{"formula": "(10-10) hexagonal Y3PtGa3Sn2 surface", "sg": "No. 189", "case": "18.8 Å film", "xc": "hybrid DFT (HSE06)", "remark": "doubtful: it includes the strain energy of another functional's geometry", "specific surface energy [J m⁻²]": 0.71}
{"formula": "(001) orthorhombic KAu3Sn3 surface", "sg": "No. 59", "case": "9.3 Å film", "xc": "r²SCAN+SOC", "specific surface energy [J m⁻²]": 0.52}
{"formula": "(100) orthorhombic TaNb3C2 surface", "sg": "No. 31", "case": "9.2 Å film", "xc": "vdW-DF2", "remark": "doubtful: it includes the strain energy of another functional's geometry", "specific surface energy [J m⁻²]": 2.68}
{"formula": "(001) tetragonal TiGa surface", "sg": "No. 141", "case": "4.8 Å film", "xc": "DFT (r2SCAN)", "specific surface energy [J m⁻²]": 1.51}
{"formula": "(0001) rhombohedral Pd3AuSn2Sb6 surface", "sg": "No. 148", "case": "7.5 Å film", "xc": "N12", "remark": "doubtful: it includes the strain energy of another functional's geometry", "specific surface energy [J m⁻²]": 0.78}
{"formula": "CdS", "sg": "R3m", "case": "(11-20) surface, 6.2 Å film", "xc": "SevenNet-0 (machine-learned potential)", "specific surface energy [J m⁻²]": 0.36}
{"formula": "(110) tetragonal PtAgCu2 surface", "sg": "No. 123", "case": "3.9 Å film", "xc": "DFT (r2SCAN)", "specific surface energy [J m⁻²]": 1.65}
{"formula": "HfTiGe", "sg": "I4/mmm", "case": "(001) surface, 14.7 Å film", "xc": "r²SCAN+SOC", "specific surface energy [J m⁻²]": 1.87}
{"formula": "(100) monoclinic Pd4AuIn surface", "sg": "No. 12", "case": "16.8 Å film", "xc": "DFT (PBEsol)", "specific surface energy [J m⁻²]": 1.76}
{"formula": "(110) tetragonal TaNbW2 surface", "sg": "No. 123", "case": "6.8 Å film", "xc": "hybrid DFT (HSE06)", "remark": "doubtful: it includes the strain energy of another functional's geometry", "specific surface energy [J m⁻²]": 3.24}
{"formula": "(010) orthorhombic TiTaMo4 surface", "sg": "No. 65", "case": "4.8 Å film", "xc": "PET-OMat-S (machine-learned potential)", "specific surface energy [J m⁻²]": 3.42}
{"formula": "(10-10) hexagonal MgCu3Zn2 surface", "sg": "No. 194", "case": "7.2 Å film", "xc": "hybrid DFT (HSE06)", "remark": "doubtful: it includes the strain energy of another functional's geometry", "specific surface energy [J m⁻²]": 1.38}
{"formula": "(100) orthorhombic AgPS surface", "sg": "No. 62", "case": "5.9 Å film", "xc": "HISS", "remark": "doubtful: it includes the strain energy of another functional's geometry", "specific surface energy [J m⁻²]": 0.23}
{"formula": "Sn2HgS3", "sg": "I4/mmm", "case": "(100) surface, 5.9 Å film", "xc": "PET-OMat-S (machine-learned potential)", "specific surface energy [J m⁻²]": 0.41}
{"formula": "(100) tetragonal Co2ZrGe2 surface", "sg": "No. 139", "case": "3.8 Å film", "xc": "MACE-MPA-0 (machine-learned potential)", "specific surface energy [J m⁻²]": 1.77}
{"formula": "(100) tetragonal CaAl4 surface", "sg": "No. 139", "case": "8.6 Å film", "xc": "MACE-MPA-0 (machine-learned potential)", "specific surface energy [J m⁻²]": 0.85}